DFT results

According to EAM (force field), Zr8Co2NiPd (#89) has a volume of 18.9 Å³ per atom.